DFT results

At the r2SCAN+rVV10 level, LiAlCr4Te8 in F-43m shows a local magnetic moment on Cr of 3.14 μB.
According to r²SCAN, trigonal Cr₄CoTe₈ in #164 has a local magnetic moment on Co of 0.69 μB.
According to r²SCAN, Cs2TlRuF6 in Fm-3m has a local magnetic moment on Ru of 0.64 μB.
According to r2SCAN+U, monoclinic BaCoFeCmO₆ in #8 has a local magnetic moment on Co of -1.92 μB, a local magnetic moment on Fe of -3.57 μB and a μCm of 6.58 μB.
According to r2SCAN+U, Li3VF6 in Pna21 has a local magnetic moment on V of 1.53 μB.
At the r2SCAN+U level, Fr5Ce2F12 in C2/m shows a local magnetic moment on Ce of 0.49 μB.
At the r2SCAN+U level, CuFeCrO4 in P4122 shows a local magnetic moment on Cu of -0.64 μB and a local magnetic moment on Fe of 3.97 μB.
At the r2SCAN+U level, WO(PO4) in Pna21 shows a local magnetic moment on W of 0.41 μB.
At the r²SCAN level, triclinic NpCuSrO₅ in #2 shows a local magnetic moment on Cu of 0.59 μB.
At the r2SCAN+U level, Sr2MnF6 in P42/mnm shows a local magnetic moment on Mn of 4.29 μB.
According to r2SCAN+rVV10, RbPbNpCl6 in P-31c has a local magnetic moment on Np of 3.69 μB.
According to r²SCAN, tetragonal Co₂MnMo in #123 has a local magnetic moment on Mo of 0.25 μB, a local magnetic moment on Mn of 3.52 μB and a local magnetic moment on Co of 1.60 μB.
According to r2SCAN+rVV10, tetragonal PtFr₄O₄ in #87 has a local magnetic moment on Pt of 0.65 μB and a local magnetic moment on O of 0.26 μB.
According to r2SCAN+rVV10, rhombohedral AmKSe₂ in #166 has a local magnetic moment on Am of 6.01 μB and a local magnetic moment on Se of -0.14 μB.
According to r²SCAN, tetragonal RuMnTi₂ in #123 has a local magnetic moment on Ti of -0.48 μB, a local magnetic moment on Mn of 1.76 μB and a local magnetic moment on Ru of 0.20 μB.
At the r²SCAN level, monoclinic RuPtSr₂O₆ in #12 shows a local magnetic moment on Pt of -0.30 μB and a local magnetic moment on Ru of 1.37 μB.
According to r²SCAN, orthorhombic AlVNb₆ in #65 has a local magnetic moment on V of 1.07 μB.
At the r²SCAN level, monoclinic W₂AgGdO₈ in #12 shows a local magnetic moment on Gd of 6.87 μB.
At the r²SCAN level, monoclinic Ga₂Fe₃Mn in #15 shows a local magnetic moment on Mn of 3.12 μB.
According to r²SCAN, trigonal NiLaNaH₆ in #156 has a local magnetic moment on La of 0.00 μB.
According to r²SCAN, rhombohedral CuAgF₆ in #148 has a local magnetic moment on Ag of 0.83 μB, a local magnetic moment on Cu of -1.06 μB and a local magnetic moment on F of 0.03 μB.
At the r²SCAN level, tetragonal AuFeSc₂ in #123 shows a local magnetic moment on Sc of -0.32 μB and a local magnetic moment on Fe of 2.28 μB.
According to r²SCAN, orthorhombic VIrNiS₄ in #74 has a local magnetic moment on Ni of -0.97 μB and a local magnetic moment on V of 1.57 μB.
According to r2SCAN+U, orthorhombic CrCoMg₁₄O₁₆ in #47 has a local magnetic moment on Co of 2.10 μB and a local magnetic moment on Cr of 2.73 μB.